Calculated properties

Formula  Space group  System  measured  Method  Remark  Result
(001)-oriented orthorhombic Ta3W surface  Cmcm, orthorhombic  Ta3W termination above Ta3W  -  r2SCAN  -  work function 4.8 eV
RuMo2S4  P-1  (010) surface, ending in S over MoS, from the bulk band edges  -  HSE06  -  electron affinity χ 4.3 eV
orthorhombic HfS3  Cmcm, orthorhombic  electron self-trapping  -  r2SCAN+rVV10  no self-trapped carrier was found  polaron stabilization energy 0.00 eV
triclinic Sc2S3  P-1, triclinic  point defect Al_Sc, site 2i at 0.33 0.84 0.48  -  r2SCAN with HSE06 band edges  -  number of unpaired electrons (q = +1) 1; number of unpaired electrons (q = 0) 0.00
(10-17)-oriented rhombohedral ordered MgSe0.5S0.5 surface  R-3m, rhombohedral  half a plane of Se termination above Mg, from the bulk band edges  -  r2SCAN  -  VBM depth below vacuum 5.7 eV
(101)-oriented orthorhombic BaTm2S4 surface  Pnma, orthorhombic  S termination above Tm, from the bulk band edges  -  r2SCAN+rVV10  4f levels left out  VBM depth below vacuum 6.1 eV
(101)-oriented tetragonal BaMn2P2 surface  I4/mmm, tetragonal  P termination above Mn  -  r2SCAN  -  local magnetic moment of the topmost Mn atoms 3.84 μB
tetragonal Sr3BN3  P4/mmm, tetragonal  point defect V_B  -  r2SCAN with HSE06 band edges  -  number of unpaired electrons (q = +1) 2; number of unpaired electrons (q = 0) 1; number of unpaired electrons (q = -1) 0.00; number of unpaired electrons (q = -2) 1; number of unpaired electrons (q = -3) 0.00
(11-20)-oriented hexagonal BaFe2Al9 surface  P6/mmm, hexagonal  2 Al termination above 2 Al and BaFe2Al3  -  r2SCAN  -  work function 4.0 eV
pyrophyllite dehydroxylate (Al2Si4O11)  -  point defect B_Si, site 2i at 0.23 0.51 0.7  -  r2SCAN+rVV10 with HSE06 band edges  further charges may be stable  spectral width of the emission at room temperature (e⁻ capture, initial q = 0) 0.79 eV
triclinic CoNi7Si8  P-1, triclinic  Co_Ni + Ni_Co antisite pair, charge: 0  -  r2SCAN  -  formation energy of a pair of neighbouring anti-site defects 0.00 eV
monoclinic CuCdAlTe3  Cm, monoclinic  point defect Si_Al, in the growth that favours it most  -  r2SCAN+rVV10 with HSE06 band edges  further charges may be stable  defect formation energy of the +1 charge state for EF at the valence band edge 0.21 eV; defect formation energy of the 0 charge state for EF at the valence band edge 1.16 eV; defect formation energy of the -1 charge state for EF at the valence band edge 2.09 eV; defect formation energy of the -2 charge state for EF at the valence band edge 4.29 eV
sinoite (Si2N2O)  -  V_N–H_i complex  -  r2SCAN  v_N–H_i(0) can rearrange into a lower defect; v_N–H_i can rearrange into a lower defect; v_N can rearrange into a lower defect  binding energy (V_N′ + H_i• ⇌ (V_N–H_i)×, energy cost of separating the pair) 2.95 eV
podlesnoite (BaCa2(CO3)2F2)  -  -  density = 3.6 g/cm³ (podlesnoite, calculated from X-ray cell)  r2SCAN  -  E_hull 0.0 meV atom⁻¹; E_coh 5.96 eV/atom; ρ_calc 3.63 g/cm³
HfSiO4  I41/amd  La on Hf's site next to Ti on Hf's site  -  HSE06  -  total magnetic moment in charge state +2 3 μB; total magnetic moment in charge state +1 2 μB; total magnetic moment in charge state 0 1 μB; total magnetic moment in charge state -1 0 μB; total magnetic moment in charge state -2 1 μB; total magnetic moment in charge state -3 2 μB
GaAlN2  I-42d  (110) surface, ending in GaAlN2 over GaAlN2, from the bulk band edges  -  r2SCAN  -  VBM depth below vacuum 6.2 eV
Ca2FeReO6  P21/c  (10-1) surface, ending in half a plane of O over half a plane of O, O, Ca2FeRe, O, 2 O, 2 O and O  -  r2SCAN  -  local magnetic moment of the topmost Re atoms 0.29 μB; local magnetic moment of the topmost Fe atoms 3.38 μB
LiAuF4  C2/c  S on F's site, site 8f at 0.11 0.1 0.68, in the growth that favours it most  -  r2SCAN with HSE06 band edges  -  defect formation energy E^f for a mid-gap Fermi level 5.27 eV
(010)-oriented monoclinic Sr3Ge2As4 surface  P2_1/c, monoclinic  Sr2As termination above As  -  r2SCAN+rVV10  -  E_surf 0.9 J/m²
tetragonal B2AsP  P-4m2, tetragonal  point defect Be_B  -  HSE06  -  (0/-) CTL above the VBM 0.06 eV; (0/-) CTL below the CBM 1.75 eV
PrTeCl  P4/nmm  (111) surface, ending in Pr over Te  -  r2SCAN+rVV10  4f levels left out  half the trace of the surface stress tensor (tensile positive) 0.6 N/m
α-quartz SiO2  P3221  As on Si's site next to P on Si's site  -  r2SCAN  the host may rearrange around As_Si–P_Si(0); the host may rearrange around As_Si–P_Si(-2)  (0/2-) CTL above the VBM 5.95 eV
Zr2Te  Pnma  (101) surface, ending in Zr over Zr, Zr, 2 Te and Zr  -  r2SCAN  -  outward shift δz of outer Zr atoms with respect to mid-slab -0.03 Å
orthorhombic V2IrB2  Pnnm, orthorhombic  dilute point defect N_B  -  r2SCAN  -  heat of solution ΔH_sol at the solubility limit 3.25 eV; change in volume on solute incorporation 1.2 Å³ per solute atom